compound, system, method, remark, result
cluster of 2 Cu atoms on the 2×1-reconstructed Ge(100) surface with one H adsorbed on each dimer atom, "lowest total energy among the structures sampled, no cluster-surface reaction", DFT (PBEsol), the same calculation in r2SCAN+rVV10 missed its lab check; rests on an intact structure that is metastable against reacting with the surface, E/atom above the bulk metal 1.55 eV; binding energy per atom relative to free atoms (positive = bound) 2.53 eV
"Co_6 on NH-terminated TiN(111), NH filling every site of the next N layer", "lowest total energy among the structures sampled, no cluster-surface reaction", r2SCAN+rVV10, "this method missed its lab check; rests on an intact structure that is metastable against reacting with the surface; an idealized termination; the reference is hcp Co, though this method puts fcc lower", E/atom above the bulk metal 1.90 eV
3-atom palladium cluster on the (0001) surface of ruthenium, "lowest total energy among the structures sampled, no cluster-surface reaction", RPBE, the same calculation in r2SCAN+rVV10 missed its lab check; this method wrongly makes the bulk metal magnetic, E/atom above the bulk metal -0.11 eV
6-atom Cu nucleus on H-terminated Si(111) (1 H per top Si), "lowest total energy among the structures sampled, no cluster-surface reaction", DFT (PBEsol), "the same calculation in r2SCAN+rVV10 missed its lab check; a larger cell may hold a lower, longer shape; rests on an intact structure that is metastable against reacting with the surface", E/atom above the bulk metal 1.22 eV; binding energy per atom relative to free atoms (positive = bound) 2.86 eV; energy cost of dividing into two surface-bound clusters with 4 and 2 atoms 2.02 eV; energy cost of dividing into two surface-bound clusters with 3 and 3 atoms 2.18 eV
"Cu5 cluster on defective freestanding 1L-MoS2, with 1 of every 16 top-face S atoms missing", "lowest total energy among the structures sampled, no cluster-surface reaction", r2SCAN+rVV10, this method missed its lab check, E/atom above the bulk metal 1.15 eV; binding energy per atom relative to free atoms (positive = bound) 2.99 eV
4-atom Ru cluster on α-cristobalite SiO2(101) at 4.9 F nm⁻², "lowest total energy among the structures sampled, no cluster-surface reaction", DFT (PBEsol), the same calculation in r2SCAN+rVV10 missed its lab check; rests on an intact structure that is metastable against reacting with the surface, E/atom above the bulk metal 3.94 eV; binding energy per atom relative to free atoms (positive = bound) 3.83 eV; energy cost of dividing into two surface-bound clusters with 2 and 2 atoms 6.08 eV
Ir_4 on clean RuO2(110), "lowest total energy among the structures sampled, no cluster-surface reaction", DFT (PBEsol), the same calculation in r2SCAN+rVV10 missed its lab check; the slab's magnetism may be an artefact, E/atom above the bulk metal 2.02 eV; binding energy per atom relative to free atoms (positive = bound) 6.36 eV
6-atom cobalt nucleus on the clean monoclinic HfO2(-111) surface, "lowest total energy among the structures sampled, no cluster-surface reaction", r2SCAN+rVV10, "this method missed its lab check; the reference is hcp Co, though this method puts fcc lower", E/atom above the bulk metal 1.60 eV